First-principles data

compound, symmetry, functional, energy of formation [eV per atom]
Sb3Al5N7P, P3m1, PET-OMAD-S (machine-learned potential), -0.5